Calculated properties

As_N in 2H-aluminum nitride (charge +1, spin 1/2, about C3v symmetry, nucleus: As with 4 Al at 2.27 to 2.47 Å, part of the defect and with the most spin) was studied in HSE06 (remark: the isotropic part lacks core polarization; in a test radical the isotropic part was over 25% off the all-electron value), where its A_iso(⁷⁵As) equals -7.57 MHz and its b(⁷⁵As) (anisotropic hf term, A∥ = a + 2b) equals 205 MHz. H migration by the interstitial mechanism in cubic BAs (F-43m) (path: the lowest for long-range travel, charge +1) was studied in HSE06 (remark: not checked against measurements), where its lowest principal value of the elastic dipole difference, saddle point minus orientation-averaged ground state (positive = expansive) equals -4.9 eV, its intermediate principal value of the saddle-point elastic dipole tensor relative to the orientation-averaged ground state (positive = expansive) equals -2.4 eV and its max. principal value of the migration dipole tensor, transition state minus orientational average of the ground state (> 0 for expansion) equals -1.5 eV. a peroxide defect formed by hole self-trapping (charge state +2) in amorphous In-Ga-Zn-O (In:Ga:Zn = 5:1:6) (on atoms within a few Å of an O site at the top of the valence band, originally bonded to Ga at 1.88 Å, Zn at 2.00 Å, In at 2.15 Å, Zn at 2.17 Å, Fermi level at the conduction band minimum, against the perfect film) was studied in HISS (remark: a learned potential made the glass; not checked against measurements, and a related check on crystals missed; one site in one model; includes a lasting rearrangement of the glass), where its ΔEf (charge +2) equals 3.66 eV. An F atom (in CF2; bonded to C; one of 2 alike) of reacted CF4 (split into CF2 (on Ta) and 2 × F (on Ta)) on adsorbate-free cubic-phase TaN(100) with structural distortion (0.65 nm⁻² coverage) was studied in r2SCAN on r2SCAN+rVV10 geometries (remark: the thin slab distorts; the surface is metastable, as it has a lower form; other products may be lower), where its F Bader charge (ground state) equals -0.67 e, its QTAIM charge of F in the presence of the core hole, including the hole's charge equals 0.02 e and its Bader electrons gained by the adsorbate upon core-hole creation (overestimates the charge transfer) equals 0.81. Within HSE06, copper adatom on free-standing single-layer 1T-PtSe₂ is found to have a highest thermodynamically stable charge state of 1 e and a most negative stable charge state of -1 e. Within PW6B95-D3(BJ)//ωB97X-D3(BJ), the gas-phase reaction Hf(CH3O)(MeCp)2(CH3) + SiH3OH → Hf(OSiH3)(CH3O)(MeCp)2 + CH4 (second reactant: a molecular model of a lone silanol, in its smallest model; surface modeled: silica) (remark: not checked against measurements) is found to have an activation enthalpy ΔH‡ at 298 K for the singlet pathway from isolated reactants of 18.2 kJ/mol. Within DD-r2SCAN, Rhᵢ in 4H-silicon carbide (net magnetization 0 μB (q = +3), 1 μB (q = +2)) (remark: such values missed their lab check) is found to have a FWHM at 0 K of the luminescence from electron capture by a centre of charge +3 of 0.35 eV. Within harmonic transition-state theory on RPBE//rev-vdW-DF2, the reaction CH3CH2CO* → CH3CHCO* + H* on Co(0001) is found to have a log10(kf/s⁻¹) at 200 °C of 5.8, a log10(kf/s⁻¹) at 300 °C of 7.0, a log10(kf/s⁻¹) at 400 °C of 7.9 and a log10 of the reverse rate coefficient in s⁻¹ per surface site at 300 °C, for unit coverages of the reacting species of 8.5. Within r2SCAN+rVV10, the etch step CH2F2(g) → CH2F (on 1 Ge) + F (on 1 Ge) (CH2F2 breaking its C-F bond) on clean Ge(100)-p(2×2) surface with buckled dimers (simulation box with 1.28 nm² in-plane area) (remark: its k-points omit Γ, so the gap may be too wide) is found to have a slab HOMO energy vs. vacuum before the reaction step of -4.99 eV and a pre-reaction lowest unoccupied energy level of the slab with respect to vacuum of -4.58 eV. Within ωB97M-V//ωB97X-D3(BJ), the gas-phase dissociation HNEt2⁺ → NHEt + C2H5⁺ (parent molecule: diethylamine) (remark: not checked against measurements) is found to have a ΔE_diss(0 K) of 3.49 eV. A Zn atom (neighbours O at 1.94, 2.00, 2.03 and 2.09 Å; H at 1.72 Å; nearest metal Zn at 2.85 Å; 1.72 Å from the defect) at interstitial H (charge 0; as H on metal; nearest metals Zn at 1.7 Å, In at 2.1 Å, In at 2.7 Å, In at 3.1 Å and Ga at 3.3 Å) in amorphous-phase InGaZnO₄ was studied in HSE06 on r2SCAN geometries (remark: a learned potential made the glass; the structure isn't a minimum in HSE06; the isotropic part lacks core polarization; this form is never the stable one in HSE06), where its zinc-67 isotropic hyperfine constant equals -33.9 MHz, its ⁶⁷Zn hyperfine tensor eigenvalue closest to zero equals -20.4 MHz, its principal ⁶⁷Zn HFCC (middle in magnitude) equals -33.5 MHz and its largest-magnitude ⁶⁷Zn A-tensor principal component equals -47.8 MHz. Within PBEsol on r2SCAN geometries, Mo migration by the interstitial mechanism in NiSi (Pnma) (axes b < a < c) (remark: not checked against measurements) is found to have an energy barrier for migration parallel to [010] of 2.99 eV, an Em in the (001) plane of 3.14 eV, an upper bound on the 3D migration barrier of 3.53 eV, a solution energy at the highest saddle point, relative to bulk Mo of 5.18 eV, an energy cost of the true interstitial over the most stable form, where it replaces a host atom on its site of 2.24 eV and an activation energy for migration as a true interstitial, with no stop on a host atom's site of 1.12 eV. the gas-phase reaction Fe(dmap)2 + H2O → Fe(OH)(dmap) + Hdmap (dmap: 1-dimethylamino-2-propoxo) was studied in PBE0-D3(BJ) (remark: not checked against measurements; the saddle lies below the separated products; a ground state's spin is unsure; the reactants first form a complex; the barrier from the reactants' complex may be much higher), where its enthalpy of activation, ΔH‡, at T = 298 K for a single step, with separated reactants as the zero of enthalpy equals -30.3 kJ/mol and its entropic term ΔS‡ of the one-step barrier at 298 K and 1 bar, measured from separated reactants equals -159 J/(mol K). the gas-phase silylation Ru(acac)2(CO)2 + SiH4 → Ru(SiH3)(acac)(CO)2 + Hacac (Hacac: acetylacetone (enol), acac: acetylacetonate) was studied in transition-state theory with Eckart tunneling on r2SCAN-D4//ωB97X-D3(BJ) (remark: not checked against measurements; part of the path wasn't followed, so the barrier may be higher), where its log10(k∞/cm³ molecule⁻¹ s⁻¹) at 100 °C equals -25.2, its log10(k∞/cm³ molecule⁻¹ s⁻¹) at 200 °C equals -22.7, its log10(k∞/cm³ molecule⁻¹ s⁻¹) at 300 °C equals -21.0 and its log10(k∞/cm³ molecule⁻¹ s⁻¹) at 400 °C equals -19.8. Within rev-vdW-DF2, the CH₃C(CH₃)CH₃ adsorbate on Ru(101̄5) is found to have a minimum adsorbate–surface C–Ru distance of 2.13 Å, a minimum adsorbate–surface H–Ru distance of 1.88 Å, a longest C-C bond length in the adsorbate of 1.51 Å and a C-H bond length of the adsorbed species of 1.19 Å. A Cl atom (in Cl3Si; bonded to Si; one of 3 alike) of the adsorbed product of the step Si-H* + SiCl4 → Si-SiCl3* + HCl on silicon (100) surface in the 2×1 reconstruction with one hydrogen atom bonded to each dimer atom (0.85 nm⁻² coverage) was studied in PBEsol ΔSCF on r2SCAN+rVV10 geometries (remark: not checked against measurements; the product may have lower forms), where its ΔBE(Cl 2p3/2) vs. Cl bonded to Si in SiCl₄(g) equals -2.27 eV. The etch step (*CH2)(*O)2SiF + HCl(g) → (*CH2)(*O)SiClF + *OH (HCl breaking the Si-O back bond; CH2 in place of one of the site's O neighbours) on hydroxylated α-cristobalite SiO₂(101) (4.9 OH/nm², single silanols) (simulation box with 1.63 nm² in-plane area) was studied in RPBE//r2SCAN+rVV10 (remark: r2SCAN+rVV10 missed its lab check on barriers), where its intrinsic activation barrier (referenced to the adsorbed reactants) equals 1.60 eV, its TS energy relative to isolated reactants equals 1.51 eV and its reverse barrier equals 0.34 eV. Within rev-vdW-DF2, an adlayer of Cp on Si-terminated tetragonal WSi2(112) (slab area 1.66 × 10⁻¹⁴ cm² per cell) is found to have a work function for an areal density of 0.6 adsorbates per nm² of 4.36 eV, a layer-averaged Bader charge of the adsorbates at a surface density of 0.6 nm⁻² of -1.58 e, a work function for an areal density of 1.2 adsorbates per nm² of 4.14 eV, a layer-averaged Bader charge of the adsorbates at a surface density of 1.2 nm⁻² of -1.62 e, a work function for an areal density of 1.8 adsorbates per nm² of 4.16 eV and a layer-averaged Bader charge of the adsorbates at a surface density of 1.8 nm⁻² of -1.63 e. Within CCSD(T)//ωB97X-D3(BJ), the gas-phase dissociative electron attachment e⁻ + SiHBr2 → SiBr2⁻ + H (remark: not checked against measurements) is found to have a thermochemical onset at 0 K of 0.56 eV. the gas-phase dissociation SnCl3(SMe)⁻ → SnCl2(SMe) + Cl⁻ was studied in ωB97M-V//ωB97X-D3(BJ) (remark: not checked against measurements), where its ΔE_diss(0 K) equals 2.12 eV. the gas-phase reaction C6H5NH2 + SiCl(OSiH3)3 → HCl + Si(OSiH3)3(NHC6H5) (second reactant: a molecular model of a chloride; surface modeled: silica) was studied in ωB97M-V//ωB97X-D3(BJ), where its κ_Eckart (highest TS, 100 °C) equals 1, its κ_Eckart (highest TS, 200 °C) equals 1, its κ_Eckart (highest TS, 300 °C) equals 1 and its κ_Eckart (highest TS, 400 °C) equals 1. Within rev-vdW-DF2, the reaction MoCp(CO)2(NO)* → Mo(cyclo[CCHCHCHCH])(CO)2(NO)* + H* on Mo(110) precovered with 1.1 (Cp) per nm² (slab area 1.75 × 10⁻¹⁴ cm² per cell) (remark: this method missed its lab check on clean surfaces' barriers; the barrier may be too high, as the path starts above the reactants' lowest state) is found to have an Ea,app (from the gas-phase reactant) of -4.03 eV. Within scalar-relativistic MP2, the isolated neutral Ne–Ir diatomic system (lowest state found, referenced to the free atoms) (remark: not checked against measurements; lacks spin-orbit coupling, which matters here; less sure, as one determinant describes the pair poorly) is found to have an interaction potential at an internuclear distance of 0.9 Å of 133.0 eV, an interaction potential at an internuclear distance of 1 Å of 84.05 eV and an interaction potential at an internuclear distance of 2.2 Å of 0.737 eV. Within r2SCAN-D4//ωB97X-D3(BJ), the gas-phase EI fragmentation pathway V(OH)₄ + e⁻ → [V(OH)₃]⁺ + OH + 2e⁻ (remark: not checked against measurements) is found to have a thermochemical onset at 0 K of 11.44 eV. Within r2SCAN+rVV10, a free-standing (001) slab of tetragonal (P42/nmc) ZrO₂ with 6 cation layers (hkl in the 3.6 × 3.6 × 5.2 Å cell setting, 1×2 surface supercell, pristine surfaces) (remark: the same calculation in HSE06 missed its lab check; the k-mesh can miss a band edge) is found to have an average bulk-referenced IP of the two surfaces of 8.11 eV. The reaction N-H* + Ta(NtBu)(NMe2)3 → N-Ta(NHtBu)(NMe2)3* (Ta(NtBu)(NMe2)3 = (tert-butylimido)tris(dimethylamido)tantalum) on a-Si₃N₄ with 4.3 NH₂/nm² and 4.3 NH/nm² (1.16 nm² periodic slab, gas held at 10 Pa) was studied in transition-state theory on ωB97M-V//r2SCAN+rVV10 (remark: r2SCAN+rVV10 missed its lab check on sticking probabilities; crowded by its periodic images; its edge-sharing tetrahedra may be unusually reactive; one patch of a glass that a learned potential made; the product can fall back, so it assumes a further step that takes 1 s; the slab has a lower form; with estimated vibrations), where its log10 of the site-normalised net rate (s⁻¹) at 150 °C, parallel reactions not considered equals 0.7, its log10 of the site-normalised net rate (s⁻¹) at 250 °C, parallel reactions not considered equals -2.7, its log10 of the site-normalised net rate (s⁻¹) at 350 °C, parallel reactions not considered equals -5.0 and its log10 of the site-normalised net rate (s⁻¹) at 450 °C, parallel reactions not considered equals -6.7. Within RPBE//rev-vdW-DF2, the reaction SiN(CH3)2* → N(CH3)2* + Si* on Ru/Si-terminated CsCl-type RuSi(110) is found to have an Ea from the adsorbed reactant of 1.55 eV. Within PBE0-D3(BJ), the gas-phase reaction ZrCl3(NHiPr) → ZrCl3(NH2) + propene (remark: not checked against measurements) is found to have a ΔH‡_298K for a single step of 278.0 kJ/mol and a single-step entropy of activation, ΔS‡, at 298 K and 1 bar of 10 J/(mol K). Within r2SCAN+rVV10, a surface Ti atom (bonded to 8 Si, and to N of the adsorbate; 0.1 Å below the adsorbate-free surface's top heavy atom) beside adsorbed atomic N on bare TiSi₂ (001) substrate (C54 phase) (0.64 nm⁻² coverage) (remark: the thin slab distorts; the surface is metastable, as it has a lower form) is found to have a shortest Ti–Si bond of 2.54 Å, a maximum bond distance r_max(Ti–Si) of 2.98 Å and a Ti(surface)-N(adsorbate) bond distance of 2.48 Å. Within PBE0-D3(BJ)//ωB97X-D3(BJ), the reaction MoFCl(g) → MoCl(g) + F(g) (remark: not checked against measurements) is found to have a BDE(0 K) of 4.96 eV. gaseous W(CO)4(PF3)⁻ (doublet, anion of: tetracarbonyl(trifluorophosphine)tungsten) was studied in ωB97X-D3(BJ), where its W(center)–C(ligand) distance equals 2.036 Å, its W-P internuclear distance equals 2.222 Å, its narrowest C–W–C angle equals 89 °, its largest carbon–tungsten–carbon bond angle equals 171 °, its smallest angle subtended at tungsten by its carbon and phosphorus neighbours equals 94 ° and its maximum C-W-P angle equals 96 °. Within r2SCAN+rVV10, a surface Rh atom (bonded to 9 Rh, and to O of the adsorbate; 0.1 Å above the adsorbate-free surface's top heavy atom; one of 2 alike) beside intact adsorbed acetylacetone (enol) on clean Rh(111) surface (1.01 nm⁻² coverage) is found to have a Rh-Rh bond length (min) of 2.65 Å, a max. Rh-Rh bond distance of 2.75 Å and a Rh(surface)-O(adsorbate) bond distance of 2.33 Å.